With r2SCAN+rVV10, we obtain for a single Pd adatom on a (1×1) Pd monolayer on Mo(110) (remark: the added element's arrangement is assumed) a minimum adatom–Pd distance at the TS of the lowest-barrier hop of 2.54 Å, a transition-state height above the clean surface's topmost atom, for the lowest-barrier hop of 2.06 Å, an atoms-in-molecules (AIM) charge at the saddle point of the minimum-barrier hop of -0.12 e and an absolute Hirshfeld spin moment of the adatom at the saddle point of the easiest hop of 0.00 Bohr magnetons.
With r2SCAN+rVV10, we obtain for a single Ru adatom on one layer of pseudomorphic Pd on Cu(111) (remark: a lower site may have been missed; the added element's arrangement is assumed) a minimum adatom–Pd distance at the TS of the lowest-barrier hop of 2.52 Å, a transition-state height above the clean surface's topmost atom, for the lowest-barrier hop of 2.17 Å, an atoms-in-molecules (AIM) charge at the saddle point of the minimum-barrier hop of 0.36 e and an absolute Hirshfeld spin moment of the adatom at the saddle point of the easiest hop of 2.97 Bohr magnetons.
Calculations on a single Cu adatom on the Ta(110) surface alloy with 25 at.% Pd in the outermost layer with r2SCAN+rVV10 (remark: the added element's arrangement is assumed) yield a minimum adatom–Pd distance at the TS of the lowest-barrier hop of 2.44 Å, a transition-state height above the clean surface's topmost atom, for the lowest-barrier hop of 1.83 Å, an atoms-in-molecules (AIM) charge at the saddle point of the minimum-barrier hop of -0.25 e and an absolute Hirshfeld spin moment of the adatom at the saddle point of the easiest hop of 0.00 Bohr magnetons.
Calculations on an individual Ru adatom on a one-atom-thick Pd overlayer lattice-matched to its Ru(0001) substrate with r2SCAN+rVV10 (remark: the added element's arrangement is assumed) yield a minimum adatom–Pd distance at the TS of the lowest-barrier hop of 2.46 Å, a transition-state height above the clean surface's topmost atom, for the lowest-barrier hop of 1.96 Å, an atoms-in-molecules (AIM) charge at the saddle point of the minimum-barrier hop of 0.35 e and an absolute Hirshfeld spin moment of the adatom at the saddle point of the easiest hop of 3.04 Bohr magnetons.
Calculations on a single Ag adatom on Pd(111) with PBEsol yield a closest Pd separation at the energetically most favourable adsorption site of 2.66 Å, a zad − z_top(clean) at the lowest-energy site of 2.10 Å, a net atomic charge from Bader analysis at the most stable site of 0.18 e, an adatom local spin magnetic moment, magnitude, by Hirshfeld analysis at the energetically most favourable site of 0.00 Bohr magnetons and a ΔE_hcp-fcc of 0.033 eV.
Calculations on a single Pd adatom on a (1×1) Pd monolayer on W(110) with r2SCAN+rVV10 (remark: the added element's arrangement is assumed) yield a minimum adatom–Pd distance at the TS of the lowest-barrier hop of 2.55 Å, a transition-state height above the clean surface's topmost atom, for the lowest-barrier hop of 2.09 Å, an atoms-in-molecules (AIM) charge at the saddle point of the minimum-barrier hop of -0.16 e and an absolute Hirshfeld spin moment of the adatom at the saddle point of the easiest hop of 0.00 Bohr magnetons.